Computed values

the Si vacancy on Mo/Si-terminated C11b MoSi2(110) (ideal cut) was studied in PBEsol + transition-state theory with r2SCAN vibrations (remark: the same calculation in r2SCAN missed its lab check on pure metals' adatoms; this ideal face wouldn't be stable in equilibrium; may not be converged with the cell's size), where its common logarithm of the surface mass-transport product δD (cm³/s) for diffusion along [1̄10] in stoichiometric material at 100 °C equals -37.0, its common logarithm of the surface mass-transport product δD (cm³/s) for diffusion along [1̄10] in stoichiometric material at 300 °C equals -27.8 and its common logarithm of the surface mass-transport product δD (cm³/s) for diffusion along [1̄10] in stoichiometric material at 400 °C equals -25.2.
the Si vacancy on the Si/W-terminated (103) surface of C11b WSi₂ (bulk-truncated surface) was studied in PBEsol + transition-state theory with r2SCAN vibrations (remark: the same calculation in r2SCAN missed its lab check on pure metals' adatoms; this ideal face wouldn't be stable in equilibrium; may not be converged with the cell's size), where its log10(δD_s / cm³ s⁻¹) at 100 °C across [010], stoichiometric crystal equals -49.8, its log10(δD_s / cm³ s⁻¹) at 300 °C across [010], stoichiometric crystal equals -35.5 and its log10(δD_s / cm³ s⁻¹) at 400 °C across [010], stoichiometric crystal equals -31.6.